* RbK2Au3As2 in R-3m: Boltzmann transport at a constant relaxation time (r2SCAN's bands fitted to HSE06's, with spin-orbit coupling) p-type conductivity mass at 600 K and a doping level of 10²⁰ cm⁻³ 0.72 mₑ, CRTA Seebeck coefficient α at a p-type carrier density of 10²⁰ cm⁻³ and 600 K 178 uV/K, ratio of the maximum n-type power factor along the best axis to the worst-axis power factor at the same carrier concentration and 600 K 2.2, best-to-worst-axis S²σ ratio at 600 K, at the hole concentration that maximizes the best-axis S²σ 1.8, n-type Fermi surface complexity factor N_v*K* at 10²⁰ cm⁻³ and 600 K 2.1, complexity factor N_v*K* at a hole doping level of 10²⁰ cm⁻³ and T = 600 K 1.3